* elementary step CH3CHCHCH2* + * → CH2CHCHCH2* + H* on Ir(100): harmonic transition-state theory on rev-vdW-DF2 (remark: this method missed its lab check on barriers) log10 k_fwd (s⁻¹) at 200 °C 9.7, log10 k_fwd (s⁻¹) at 300 °C 10.1, log10 k_fwd (s⁻¹) at 400 °C 10.5, base-10 logarithm of the per-site reverse rate constant in s⁻¹ at 300 °C and unit coverages 4.1
* AlBrCl2* dissociation to AlBrCl* + Cl* on the (110) face of Al-terminated D0₂₃ (ZrAl3-type) ZrAl3: harmonic transition-state theory on r2SCAN+rVV10//rev-vdW-DF2 (remark: the same calculation in rev-vdW-DF2 missed its lab check on barriers) log10 k_fwd (s⁻¹) at 200 °C 11.3, log10 k_fwd (s⁻¹) at 300 °C 11.6, log10 k_fwd (s⁻¹) at 400 °C 11.8, base-10 logarithm of the per-site reverse rate constant in s⁻¹ at 300 °C and unit coverages 11.0, log10 of the probability of reaction per surface impingement from the gas at 300 °C 0.0
* reaction MoCp(CO)2(NO)* + O* → MoCp(CO)(NO)* + CO2* on Mo(110) precovered with 4.6 O per nm², supercell area of 1.75 nm²: harmonic transition-state theory on rev-vdW-DF2 (remark: this method missed its lab check on clean surfaces' barriers; the barrier may be too high, as the path starts above the reactants' lowest state; may be too fast, as any rise to the separated fragments isn't counted) base-10 logarithm of the per-site forward rate constant in s⁻¹ at 200 °C and unit coverages -20.2, base-10 logarithm of the per-site forward rate constant in s⁻¹ at 300 °C and unit coverages -14.3, base-10 logarithm of the per-site forward rate constant in s⁻¹ at 400 °C and unit coverages -10.2
* reaction Co(acac)2* → Co(acac)* + acac* on Si-terminated CoSi2(111) precovered with 4.7 I per nm², 1.49 nm² cell, acac: acetylacetonate: harmonic transition-state theory on r2SCAN+rVV10//rev-vdW-DF2 (remark: the same calculation in rev-vdW-DF2 missed its lab check on clean surfaces' barriers; getting through the layer probably has a higher barrier; may be too fast, as any rise to the separated fragments isn't counted; may be bound too weakly, as this method favours another spin) log10 k_fwd (s⁻¹) at 200 °C 13.0, log10 k_fwd (s⁻¹) at 300 °C 13.1, log10 k_fwd (s⁻¹) at 400 °C 13.1, log10 of the reactive sticking probability at 300 °C, assuming no blocking by the layer 0.0
* dissociation of adsorbed CH3C(O)2CHC(CH3)O into adsorbed acetylacetonate and adsorbed O on Rh(100), acac: acetylacetonate: harmonic transition-state theory on RPBE//rev-vdW-DF2 log10 k_fwd (s⁻¹) at 200 °C 10.3, log10 k_fwd (s⁻¹) at 300 °C 10.7, log10 k_fwd (s⁻¹) at 400 °C 11.1, base-10 logarithm of the per-site reverse rate constant in s⁻¹ at 300 °C and unit coverages 3.9
* the reaction Ru(acac)2(CO)2* + O* → Ru(CH3C(O)CHC(CH2)O)(acac)(CO)2* + OH* on Ru(10-15), acac: acetylacetonate: harmonic transition-state theory on RPBE//rev-vdW-DF2 (remark: a lower path, on which other bonds change too, may exist; the barrier may be far too high, as the path may not begin at the reactant's lowest pose) base-10 logarithm of the per-site forward rate constant in s⁻¹ at 200 °C and unit coverages -9.8, base-10 logarithm of the per-site forward rate constant in s⁻¹ at 300 °C and unit coverages -5.9, base-10 logarithm of the per-site forward rate constant in s⁻¹ at 400 °C and unit coverages -3.1
* cyclo[C(CHC)CHCHCHCH]* + * → cyclo[C(CC)CHCHCHCH]* + H* on RuAl(110) (Al/Ru-terminated): harmonic transition-state theory on rev-vdW-DF2 (remark: this method missed its lab check on barriers) log10 k_fwd (s⁻¹) at 200 °C 6.2, log10 k_fwd (s⁻¹) at 300 °C 7.4, log10 k_fwd (s⁻¹) at 400 °C 8.3, base-10 logarithm of the per-site reverse rate constant in s⁻¹ at 300 °C and unit coverages 7.2
* cleavage of Si3H8* into SiH3SiHSiH3* and H* on CoSi(100) with Co/Si termination and 1.9 preadsorbed EtCp per nm², supercell area of 1.56 nm²: harmonic transition-state theory on rev-vdW-DF2 (remark: this method missed its lab check on clean surfaces' barriers; it may split as it lands; the barrier may be too high, as the path starts above the reactants' lowest state) log10 k_fwd (s⁻¹) at 200 °C 8.3, log10 k_fwd (s⁻¹) at 300 °C 9.3, log10 k_fwd (s⁻¹) at 400 °C 9.9
* the reaction AlH3(N(CH3)3)* → AlH3* + N(CH3)3* on Al-terminated θ-CuAl2(001) precovered with 0.5 iPr-amd per nm², 1.83 nm² cell, iPr-amd: N,N'-diisopropylacetamidinate: harmonic transition-state theory on RPBE//rev-vdW-DF2 (remark: only an estimate, as no saddle converged; may be too fast, as any rise to the separated fragments isn't counted) log10 k_fwd (s⁻¹) at 200 °C 5.9, log10 k_fwd (s⁻¹) at 300 °C 7.2, log10 k_fwd (s⁻¹) at 400 °C 8.1, log10 of the reactive sticking probability at 300 °C, assuming no blocking by the layer -3.5
* reaction Al(Me-amd)(CH3)* → Al(Me-amd)* + CH3* on Al/Cu-terminated η2-CuAl(001) (axes b < c < a), Me-amd: N,N'-dimethylacetamidinate: harmonic transition-state theory on rev-vdW-DF2 (remark: this method missed its lab check on barriers) log10 k_fwd (s⁻¹) at 200 °C -2.8, log10 k_fwd (s⁻¹) at 300 °C 0.5, log10 k_fwd (s⁻¹) at 400 °C 2.8, base-10 logarithm of the per-site reverse rate constant in s⁻¹ at 300 °C and unit coverages 6.7
* the reaction SiFI2* → SiI2* + F* on Ni/Si-terminated NiSi(010) (axes b < a < c): harmonic transition-state theory on RPBE//rev-vdW-DF2 (remark: further bonds break past the saddle) log10 k_fwd (s⁻¹) at 200 °C 5.4, log10 k_fwd (s⁻¹) at 300 °C 6.6, log10 k_fwd (s⁻¹) at 400 °C 7.5, base-10 logarithm of the per-site reverse rate constant in s⁻¹ at 300 °C and unit coverages 0.2
* the reaction SiH3Cl* → SiH3* + Cl* on Si-terminated tetragonal MoSi2(112) precovered with 6.5 Br per nm², 1.24 nm² cell: harmonic transition-state theory on RPBE//rev-vdW-DF2 (remark: the surface itself rearranges; the layer has a lower arrangement that the search missed; the barrier may be too high, as the path starts above the reactants' lowest state; the layer rearranges into a higher form than its reference, and a lower one may exist; the reactant is unbound in this method, so this means little) log10 k_fwd (s⁻¹) at 200 °C -17.2, log10 k_fwd (s⁻¹) at 300 °C -12.1, log10 k_fwd (s⁻¹) at 400 °C -8.6
* Hf(NH)F2(ads) → Hf(NH)F(ads) + F(ads) on HfN(100) with mixed Hf/N termination: harmonic transition-state theory on optB88-vdW//rev-vdW-DF2 (remark: the same calculation in rev-vdW-DF2 missed its lab check on barriers) log10 k_fwd (s⁻¹) at 200 °C 3.2, log10 k_fwd (s⁻¹) at 300 °C 4.8, log10 k_fwd (s⁻¹) at 400 °C 5.9, base-10 logarithm of the per-site reverse rate constant in s⁻¹ at 300 °C and unit coverages 5.0
* splitting of chemisorbed AlH2(CH3) into adsorbed AlH(CH3) and a hydrogen adatom on Al-terminated NiAl(100): harmonic transition-state theory on RPBE//rev-vdW-DF2 log10 k_fwd (s⁻¹) at 200 °C 9.7, log10 k_fwd (s⁻¹) at 300 °C 10.3, log10 k_fwd (s⁻¹) at 400 °C 10.8, base-10 logarithm of the per-site reverse rate constant in s⁻¹ at 300 °C and unit coverages 8.2, log10 of the probability of reaction per surface impingement from the gas at 300 °C 0.0